calcium chloride iodide (space group #62) / r2SCAN+rVV10 / principal EFG component Vzz at the Ca site: 0.99 ×10²¹ V/m² / ηQ(Ca): 0.18 / magnitude of the Ca quadrupole coupling constant: 0.976 MHz / highest nuclear quadrupole resonance frequency of calcium: 0.208 MHz / principal EFG component Vzz at the I site: 1.99 ×10²¹ V/m² / ηQ(I): 0.50
yttrium scandium aluminum garnet (space group #230) / r2SCAN with spin–orbit coupling / SOC-induced valence-band spin splitting: 0.00 meV / valence-band spin-splitting strength αv: 0.00 eV Å / conduction-band spin splitting: 0.00 meV / coefficient α of the linear-in-k spin splitting in the conduction band: 0.00 eV Å
PuHfCl6 (space group C2/m) / r2SCAN+rVV10 / magnetic polarization J: 0.32 T / DOS spin polarization at EF: 100 %
La2Ag2Al3 (space group #12) / r2SCAN / Re(ε) at 633 nm: -3.5 / Im(ε) at 633 nm: 20
Li2PbHgF8 (space group #12) / r2SCAN / hull distance: 58 meV per atom / E_coh per atom: 3.44 eV per atom / theoretical density: 6.01 g/cm^3 / spin-orbit-corrected formation energy per atom: -2.294 eV per atom
Ag5MnBr12 (space group #12) / r2SCAN+rVV10 / N(EF): 0.62 per eV per atom
MgIrAs (space group P-62m) / r2SCAN / volume per atom: 16 Å^3/atom
FeCl2·2H2O (space group #12) / r2SCAN+U+rVV10 / B/G: 2.77 / longitudinal sound velocity: 4.21 km s⁻¹ / transverse elastic wave velocity vt: 2.08 km s⁻¹ / average speed of sound: 2.33 km s⁻¹ / characteristic Debye temperature Θ: 303 K / minimum lattice thermal conductivity: 0.88 W/m·K
Au7Sb (space group C2/m) / r2SCAN / DOS(EF) (with SOC): 0.29 per eV per atom
Tl3Bi3TiS8 (space group #166) / r2SCAN+rVV10 / thallium 6s occupation number per atom: 1.9 / VBM-referenced center of mass of the occupied Tl 6s partial DOS: -4.35 eV / thallium 6p occupation number per atom: 0.9 / bismuth 6s occupation number per atom: 1.9 / VBM-referenced center of mass of the occupied Bi 6s partial DOS: -10.06 eV / bismuth 6p occupation number per atom: 2.2
Mg3Cu2Al (space group #227) / r2SCAN / copper 3d occupation number per atom: 9.8 / copper 3d band centre (filled states only, Fermi level at zero): -3.72 eV / aluminum 3p occupation number per atom: 3.3 / aluminum 3p band centre (filled states only, Fermi level at zero): -3.41 eV
Rb3GePSe7 (space group #2) / r2SCAN+rVV10 / formation enthalpy: -0.8 eV per atom